Calculated properties

compound  symmetry  system  functional  remark  result  experiment
TeO2  #5  (100) in-plane biaxial strain of -1.5%  DFT (PBEsol)  doubtful: it relaxed to a cell whose proportions differ from the given one's by over 8%  total (electronic + ionic) dielectric constant 21.7  unstrained TeO2 (P41212): static permittivity = 23.44 (single crystal)
SrAl2SnO6  #146  -  DFT (PBEsol)  -  single-crystal elastic constant C44 76.34 GPa; maximum phonon frequency at Γ (simulation cell) 731.6 cm-1; Hill-averaged Poisson ratio 0.257; polycrystalline longitudinal sound velocity 7.206 km s⁻¹; aggregate shear-wave velocity V_S 4.121 km s⁻¹; elastic Debye temperature θ_D 619.5 K  -
Ti2AgPdGa2  #187  under 12 GPa pressure  N12  -  calculated band gap 0.00 eV  -
Ni6Zn2N  #225  -  DFT (PBEsol)  -  ρ(300 K) 33.5 μΩ-cm  -
SnZnS2  #160  -  PBEsol on HSE06 bands+SOC  -  mean mobility of electrons over crystal directions at 300 K 22.57 cm²/(V s); μ_n (⊥ c, T = 300 K) 28.54 cm²/(V s); c-axis electron mobility μ_n (300 K) 10.62 cm²/(V s); 300 K hole mobility μ_p, avg. over crystal directions 38.19 cm²/(V s); μ_h in the basal plane at 300 K 17.08 cm²/(V s); hole mobility parallel to c at T = 300 K 80.41 cm²/(V s)  -
V2AgPd5  I4/mmm  -  r2SCAN meta-GGA  not the ground state; without LO-TO splitting  highest Γ-point phonon frequency 239 cm-1  -
AuGeAs2  #12  under 5 GPa pressure  r2SCAN-L  -  calculated band gap 0.00 eV  -
Ag2SnCdCl6  #146  -  MS1  -  volume 26.4 Å3/atom  -